Crystal, System, Theory, Remark, Reaction enthalpy at 298 K [eV]
reaction Mo(PhMe)2(g) + 28 N2O(g) → Mo(s) + 14 CO2(g) + 8 H2(g) + 28 N2(g), -, ωB97M-V with measured sublimation enthalpies, this method missed its lab check, -84.57
reaction Ru(PhEt)(chd)(g) + 16 O3(g) → Ru(s) + C6H6(g) + 8 CO2(g) + 6 H2(g) + 16 O2(g), "PhEt: ethylbenzene, chd: 1,3-cyclohexadiene", ωB97M-V with measured sublimation enthalpies, this method missed its lab check, -63.65